Computed values

When Pb3S2Se [I4/mmm] (+2.4% biaxial strain in the (001) plane) is calculated with GLLB-SC, the calculated min. direct gap is 1.329 eV.